DFT results

GGA-PBEsol run on CaMgS2 (Pmmn) finished: ⟨ε∞⟩ = 5.309, mean long-wavelength refractive index = 2.304
GGA-PBEsol run on Tl3AsS3 (R3m), +1.6% biaxial strain in the (0001) plane, other dimensions held (remark: doubtful) finished: ⟨ε∞⟩ = 10.58, mean long-wavelength refractive index = 3.252
EV93 run on LiNbRhTl (F-43m) (remark: doubtful) finished: ⟨ε∞⟩ = 27.76, mean long-wavelength refractive index = 5.269
GGA-PBEsol run on SrNiSeO₆ (P312) (remark: doubtful) finished: ⟨ε∞⟩ = 5.997, mean long-wavelength refractive index = 2.449
GGA-PBEsol run on Na₃CaYTe₄ (P-43m) finished: ⟨ε∞⟩ = 4.956, mean long-wavelength refractive index = 2.226, double refraction (ne − no) = 0.000, lowest zone-centre optic mode frequency (negative when imaginary) = 12.90 1/cm
GGA-PBEsol run on MgZn₂O₃ (P3m1), ε_[11-20] = +1.2%, uniaxial (remark: doubtful) finished: ⟨ε∞⟩ = 4.262, mean long-wavelength refractive index = 2.064
GGA-PBEsol run on In₃Ga₂AlP₆ (Pm) (remark: doubtful) finished: ⟨ε∞⟩ = 10.62, mean long-wavelength refractive index = 3.259
N12 run on Lu₂ScAlO₆ (C2/m) finished: ⟨ε∞⟩ = 4.305, mean long-wavelength refractive index = 2.075